DFT results

Formula; Space group; Theory; Density of states at the Fermi energy [per eV per atom]
Hf5Ga; Cmmm; r2SCAN; 0.98
monoclinic Y₃CSe; C2/c; r2SCAN; 0.40
tetragonal YRu₂B₂; I4/mmm; r2SCAN; 0.37
tetragonal CrIr₅P; P4/mmm; r2SCAN; 0.53
Ag3GaAl6; P-3m1; r2SCAN; 0.31
orthorhombic La₃Rh₃Sn; Cmcm; r2SCAN; 0.84
tetragonal Y₂FePdC; P4/mmm; r2SCAN; 0.58
Mg5Zn2In4; Pbam; r2SCAN; 0.36
cubic PdZr₆Cl₁₅; Im3̄m; r2SCAN+rVV10; 0.46
orthorhombic Y₅Co₂In₄; Pbam; r2SCAN; 0.52
Au7GaAl2; C2/c; r2SCAN; 0.26
NbPt12Zn3; P4/mmm; r2SCAN; 0.70
trigonal InAlRuO₆; P3̄1c; r2SCAN; 0.32
tetragonal LaMg₃Rh₄; P4/mmm; r2SCAN; 0.55
monoclinic Nb₂O₃; C2/c; r2SCAN; 0.22
tetragonal Pd₅AgZn₄; P4/mmm; r2SCAN; 0.22